Q: What does PBE0 give for GaLu2InO6 [R3, No. 146] (remark: doubtful: it includes the strain energy of another functional's geometry)?
A: The energy of mixing ΔE_mix (reference states: GaIn3O6 and GaLu3O6, both in space group R3) is -5.851 meV atom⁻¹.